Computed values

Formula	Symmetry	Functional	Remark	Formation enthalpy [eV atom⁻¹]
orthorhombic La$_2$InSi	Amm2	r2SCAN meta-GGA	-	-0.69
TaW3	Immm	OFR2	doubtful: it includes the strain energy of another functional's geometry	-0.09
rhombohedral CaTlSCl	R3m	r2SCAN+rVV10+SOC	-	-1.82
MgInCu3Ag	R3m	r2SCAN+SOC	-	-0.06
TlSnI3 (thallium tin triiodide)	R-3	r2SCAN meta-GGA	-	-0.75
Li2MgZnSb2	P-4m2	DFT-LDA	doubtful: it includes the strain energy of another functional's geometry	-0.46
trigonal TaNi$_2$As$_2$	P-3m1	HSE06 hybrid DFT	-	-0.40
orthorhombic Sr$_4$Ir$_2$Pt$_2$CN$_3$	Fmmm	MACE-MPA-0 (machine-learned potential)	-	-0.52
orthorhombic MgGaPO	Pca2$_1$	r2SCAN meta-GGA	-	-1.47
triclinic Hg$_2$SiSe$_3$S	P1	r2SCAN meta-GGA	-	-0.40
Hg3ZnSTe3	R3m	HSE06 hybrid DFT	-	-0.35
RbTaOI2Br2	C2, #5	DFT-LDA	-	-1.75
trigonal NaRhTe$_2$	P-3m1	optB86b-vdW	-	-0.56
TiNiCuAl	F-43m	RPA@r2SCAN	-	-0.47
tetragonal TaRhCu$_2$	I-4m2	MACE-MPA-0 (machine-learned potential)	-	-0.19
Al4As3Sb	R3m	r2SCAN meta-GGA	-	-0.51